Relaxed structures from a DFT study of Ni(iPr-dad)2 adsorbed on Al/Ni-terminated NiAl(110) precovered with 21.9 Ni per nm²

They can include metastable forms and reference structures, such as a clean host or a free molecule. Learned potentials proposed many of the starting structures, and made any amorphous part.

A slab (Al56C16H32N4Ni93), relaxed in rev-vdW-DF2 with the first 56 atoms held:
201
Lattice="14.112 0 0 -4.704 11.6418 0 0 0 30" pbc="T T F"
Ni 0 0 6
Ni 7.056 0 6
Al 4.704 0.832 6
Al 11.76 0.832 6
Ni 2.352 1.663 6
Ni 9.408 1.663 6
Al 0 2.495 6
Al 7.056 2.495 6
Ni 4.704 3.326 6
Ni 11.76 3.326 6
Al 2.352 4.158 6
Al 9.408 4.158 6
Ni 0 4.989 6
Ni 7.056 4.989 6
Al -2.352 5.821 6
Al 4.704 5.821 6
Ni 2.352 6.652 6
Ni 9.408 6.652 6
Al 0 7.484 6
Al 7.056 7.484 6
Ni -2.352 8.316 6
Ni 4.704 8.316 6
Al 2.352 9.147 6
Al 9.408 9.147 6
Ni 0 9.979 6
Ni 7.056 9.979 6
Al -2.352 10.81 6
Al 4.704 10.81 6
Ni 3.528 0 8.037
Ni 10.584 0 8.037
Al 1.176 0.832 8.037
Al 8.232 0.832 8.037
Ni 5.88 1.663 8.037
Ni 12.936 1.663 8.037
Al 3.528 2.495 8.037
Al 10.584 2.495 8.037
Ni 1.176 3.326 8.037
Ni 8.232 3.326 8.037
Al -1.176 4.158 8.037
Al 5.88 4.158 8.037
Ni 3.528 4.989 8.037
Ni 10.584 4.989 8.037
Al 1.176 5.821 8.037
Al 8.232 5.821 8.037
Ni -1.176 6.652 8.037
Ni 5.88 6.652 8.037
Al 3.528 7.484 8.037
Al 10.584 7.484 8.037
Ni 1.176 8.316 8.037
Ni 8.232 8.316 8.037
Al -1.176 9.147 8.037
Al 5.88 9.147 8.037
Ni -3.528 9.979 8.037
Ni 3.528 9.979 8.037
Al 1.176 10.81 8.037
Al 8.232 10.81 8.037
Al 4.711 0.819 10.046
Al 7.032 2.463 10.024
Ni 4.71 3.318 9.992
Ni 11.752 3.33 9.999
Al 9.428 4.183 10.018
Al -2.356 5.832 10.043
Al 7.05 7.473 10.037
Al 4.717 10.82 10.041
Ni 7.073 0.009 10.136
Al 11.793 0.819 10.081
Ni 9.382 1.638 10.07
Ni 2.322 1.675 10.084
Al -0.05 2.431 10.051
Al 2.394 4.217 10.069
Ni 0.044 4.987 10.079
Ni 7.075 5.008 10.076
Al 4.666 5.824 10.096
Ni 9.395 6.641 10.137
Ni 2.326 6.652 10.12
Al -0.015 7.466 10.051
Ni -2.326 8.345 10.143
Ni 4.734 8.344 10.101
Al 9.418 9.14 10.071
Al 2.347 9.155 10.067
Ni -0.021 9.948 10.138
Ni 7.033 9.947 10.109
Al -2.334 10.83 10.052
Ni -4.675 11.636 10.122
Ni 1.148 3.297 11.843
Ni 8.235 3.325 11.839
Ni 3.553 0.023 11.992
Ni 10.583 0.004 11.995
Ni 5.81 1.698 12.037
Al 10.568 2.469 11.989
Al 3.515 2.616 11.996
Al -1.147 4.086 11.996
Al 5.889 4.158 11.996
Ni 10.642 4.937 12.018
Ni -1.195 6.621 11.992
Ni 5.894 6.647 11.986
Ni 1.148 8.188 11.992
Ni 8.201 8.193 11.986
Ni -3.483 10.102 11.998
Ni 3.57 10.103 11.986
Al 10.582 7.527 12.126
Al 3.53 7.608 12.068
Al 8.24 10.706 12.08
Al 1.187 10.756 12.123
Ni 12.919 1.54 12.293
Al 8.199 0.927 12.385
Al 1.141 5.65 12.412
Al 8.264 5.726 12.374
Al -1.17 9.142 12.419
Al 5.885 9.144 12.413
Al 1.256 0.992 12.46
Ni 3.657 5.2 12.502
Ni 11.749 3.287 13.844
Ni 4.707 3.365 13.921
Ni 2.348 3.542 13.932
Ni 3.453 1.44 14.046
Ni 0.056 3.184 14.001
Ni 7.088 3.271 13.956
Ni 9.386 3.365 13.961
Ni 2.346 6.959 14.024
Ni 0.012 7.217 14.042
Ni 9.436 11.297 14.03
Ni 10.531 1.381 14.141
Ni -1.128 5.233 14.083
Ni 5.94 5.266 14.11
Ni 4.717 7.148 14.094
Ni -2.325 7.215 14.149
Ni 9.376 7.194 14.143
Ni 7.071 7.261 14.071
Ni 4.691 11.028 14.074
Ni -2.357 11.088 14.071
Ni -0.028 11.09 14.142
Ni 2.387 11.101 14.142
Ni 7.035 11.127 14.11
Ni 3.505 9.045 14.153
Ni 1.19 9.135 14.183
Ni -3.538 9.161 14.191
Ni 8.253 9.241 14.155
Ni 5.867 1.385 14.429
Ni 10.59 5.265 14.397
Ni 8.26 1.397 14.723
Ni 8.212 5.245 14.7
Ni 5.877 9.14 14.738
Ni -1.171 9.149 14.752
Ni 12.86 1.425 14.88
Ni 1.32 1.416 15.148
Ni 1.093 5.251 15.069
Ni 3.65 5.219 15.162
C -0.305 2.682 16.126
C -0.351 4.151 16.16
H -1.362 4.585 16.211
H 12.793 2.272 16.482
H 5.013 0.717 16.629
H -1.242 6.815 16.564
H 2.471 0.012 16.694
H 5.865 2.624 16.654
C 4.747 4.492 16.672
C 4.868 3.073 16.787
H 5.661 5.08 16.829
H 3.935 7.757 16.768
N 0.815 2.156 16.866
N 0.673 4.763 16.877
Ni 2.189 3.531 17.028
H 13.188 0.014 17.134
N 3.513 4.996 17.075
H -0.918 10.544 17.08
N 3.842 2.348 17.165
H 5.44 7.082 17.44
C -1.431 11.461 17.421
C 4.298 0.942 17.456
C -1.1 6.464 17.6
H 1.006 6.682 17.652
C 4.386 7.306 17.665
H -4.059 11.039 17.676
C 0.287 5.868 17.823
C 13.937 0.075 17.941
H -1.911 5.762 17.851
C 0.303 1.513 18.142
C 3.6 6.073 18.107
H 2.577 6.397 18.305
H -1.204 7.339 18.259
H -0.59 2.114 18.406
H -1.873 11.24 18.401
H 4.37 8.052 18.475
C 5.078 0.918 18.774
H 5.93 1.612 18.758
H 8.761 11.355 18.867
H 0.762 11.545 18.95
H 2.19 1.136 19.207
C 1.253 1.682 19.324
H 5.242 5.232 19.274
C 0.4 5.352 19.259
H -0.342 4.556 19.432
C 4.174 5.47 19.395
H 1.497 2.742 19.479
H 1.396 4.945 19.472
H 4.428 1.189 19.621
H 3.649 4.542 19.669
H 0.197 6.169 19.968
H 0.753 1.31 20.231
H 4.075 6.187 20.223

A slab (Al56Ni92, net moment 6 μB), relaxed in rev-vdW-DF2 with the first 56 atoms held:
148
Lattice="14.112 0 0 -4.704 11.6418 0 0 0 30" pbc="T T F"
Ni 0 0 6
Ni 7.056 0 6
Al 4.704 0.832 6
Al 11.76 0.832 6
Ni 2.352 1.663 6
Ni 9.408 1.663 6
Al 0 2.495 6
Al 7.056 2.495 6
Ni 4.704 3.326 6
Ni 11.76 3.326 6
Al 2.352 4.158 6
Al 9.408 4.158 6
Ni 0 4.989 6
Ni 7.056 4.989 6
Al -2.352 5.821 6
Al 4.704 5.821 6
Ni 2.352 6.652 6
Ni 9.408 6.652 6
Al 0 7.484 6
Al 7.056 7.484 6
Ni -2.352 8.316 6
Ni 4.704 8.316 6
Al 2.352 9.147 6
Al 9.408 9.147 6
Ni 0 9.979 6
Ni 7.056 9.979 6
Al -2.352 10.81 6
Al 4.704 10.81 6
Ni 3.528 0 8.037
Ni 10.584 0 8.037
Al 1.176 0.832 8.037
Al 8.232 0.832 8.037
Ni 5.88 1.663 8.037
Ni 12.936 1.663 8.037
Al 3.528 2.495 8.037
Al 10.584 2.495 8.037
Ni 1.176 3.326 8.037
Ni 8.232 3.326 8.037
Al -1.176 4.158 8.037
Al 5.88 4.158 8.037
Ni 3.528 4.989 8.037
Ni 10.584 4.989 8.037
Al 1.176 5.821 8.037
Al 8.232 5.821 8.037
Ni -1.176 6.652 8.037
Ni 5.88 6.652 8.037
Al 3.528 7.484 8.037
Al 10.584 7.484 8.037
Ni 1.176 8.316 8.037
Ni 8.232 8.316 8.037
Al -1.176 9.147 8.037
Al 5.88 9.147 8.037
Ni -3.528 9.979 8.037
Ni 3.528 9.979 8.037
Al 1.176 10.81 8.037
Al 8.232 10.81 8.037
Al -0.035 2.454 10.042
Al 7.022 2.454 10.041
Ni 4.704 3.324 10.013
Ni 11.76 3.326 10.013
Al 2.388 4.2 10.043
Al 9.444 4.2 10.044
Al -0.015 7.47 10.047
Al 7.04 7.471 10.046
Al -2.337 10.824 10.047
Al 4.72 10.824 10.046
Ni 0.022 0.004 10.126
Ni 7.079 0.004 10.127
Al 4.722 0.821 10.061
Al 11.779 0.821 10.061
Ni 2.324 1.657 10.075
Ni 9.381 1.656 10.076
Ni 0.027 4.997 10.075
Ni 7.084 4.997 10.076
Al 4.684 5.831 10.061
Al 11.74 5.831 10.062
Ni 9.386 6.65 10.126
Ni 2.33 6.651 10.124
Ni -2.326 8.346 10.12
Ni 4.729 8.346 10.119
Al 2.352 9.148 10.064
Al 9.408 9.148 10.064
Ni -0.026 9.948 10.122
Ni 7.031 9.949 10.121
Ni 1.176 3.326 11.845
Ni 8.231 3.326 11.846
Ni 3.543 0.012 11.997
Ni 10.598 0.011 11.997
Al 3.512 2.512 12.001
Al 10.568 2.512 12.002
Al -1.162 4.14 12.002
Al 5.894 4.142 12
Ni -1.191 6.638 11.996
Ni 5.865 6.641 11.995
Ni 1.141 8.213 11.983
Ni 8.196 8.211 11.983
Ni -3.493 10.082 11.984
Ni 3.565 10.084 11.983
Ni 5.841 1.64 12.128
Ni 12.894 1.637 12.131
Ni 3.569 5.019 12.139
Ni 10.624 5.019 12.141
Al 3.53 7.556 12.093
Al 10.586 7.556 12.094
Al 1.175 10.742 12.098
Al 8.23 10.741 12.097
Al 1.185 0.924 12.36
Al 8.24 0.925 12.363
Al 1.165 5.727 12.357
Al 8.22 5.726 12.359
Al -1.175 9.147 12.431
Al 5.881 9.147 12.429
Ni 4.704 3.324 13.896
Ni 11.76 3.323 13.898
Ni 0.019 3.257 13.965
Ni 7.074 3.257 13.964
Ni 2.335 3.387 13.967
Ni 9.391 3.389 13.967
Ni 3.501 1.395 14.125
Ni 10.555 1.395 14.123
Ni -1.147 5.249 14.126
Ni 5.91 5.25 14.123
Ni 2.318 7.118 14.064
Ni 9.375 7.118 14.066
Ni -2.338 7.186 14.142
Ni -0.002 7.237 14.059
Ni 4.719 7.187 14.143
Ni 7.055 7.236 14.06
Ni -2.349 11.05 14.061
Ni -0.015 11.096 14.145
Ni 4.706 11.051 14.063
Ni 7.041 11.097 14.145
Ni 2.388 11.163 14.075
Ni 9.443 11.164 14.072
Ni -3.538 9.104 14.17
Ni 3.518 9.104 14.169
Ni 1.188 9.18 14.172
Ni 8.244 9.181 14.172
Ni 5.86 1.407 14.6
Ni 12.917 1.407 14.605
Ni 3.548 5.236 14.616
Ni 10.605 5.236 14.62
Ni 1.23 1.417 14.725
Ni 8.284 1.418 14.726
Ni 1.123 5.228 14.724
Ni 8.179 5.227 14.726
Ni -1.177 9.142 14.769
Ni 5.88 9.142 14.766
